Computed values

Within r2SCAN, BaCuV2O7(100) surface in Pnma, #62 (terminated by O over O and V, from the bulk band edges) is found to have an electron affinity of 6.9 eV.
The (110) surface of Ga2Se3 in I41md (ending in half a plane of Ga2Se2 over Se, from the bulk band edges) was studied in HSE06, where its electron affinity equals 3.2 eV.
Within HSE06, the (201) surface of BaAuSeF in Cmme (ending in Ba over Se, from the bulk band edges) is found to have an electron affinity of 1.7 eV.
Within r2SCAN+rVV10, the (102) surface of BiCuS2 in Pnma (ending in S over 2 Cu, from the bulk band edges) is found to have an electron affinity of 4.3 eV.
Ba4InIrO8(041) surface in Cmmm, #65 (terminated by BaO over In and 2 O, from the bulk band edges) was studied in r2SCAN, where its electron affinity equals 3.1 eV.
The (100) surface of Ba3TiS5 in I4/mcm (ending in Ba over 2 S, from the bulk band edges) was studied in HSE06, where its electron affinity equals 2.5 eV.
NiP2O6(11-1) surface in C2/c, #15 (terminated by O (out of PO) over P, O, O (out of NiO), O and 2 O, from the bulk band edges) was studied in r2SCAN+U, where its electron affinity equals 4.8 eV.
Within HSE06, CdS(01-12) surface in R3m, #160 (terminated by a half layer of S over Cd, from the bulk band edges) is found to have an electron affinity of 5.0 eV. Experimentally, CdS (P63mc) has an electron affinity of 4.5 eV (approximate value).
Within r2SCAN+U+rVV10, a (121) slab of Bi2CoO3(SO4) in Pbcm, #57 (terminated by O over Co (out of CoO), O (out of CoO) and BiO, from the bulk band edges) is found to have an electron affinity of 3.0 eV.
Li4Ca2MgSi2N6(11-1) surface in C2/m, #12 (terminated by Li over LiCaN, from the bulk band edges) was studied in HSE06, where its electron affinity equals -0.3 eV.
Within r2SCAN, antifluorite Be2C(331) surface (terminated by Be over C, from the bulk band edges) is found to have an electron affinity of 2.8 eV.
Within r2SCAN+rVV10, In2SeS2(110) surface in I41md, #109 (terminated by In over a half layer of S and Se, from the bulk band edges) is found to have an electron affinity of 4.0 eV.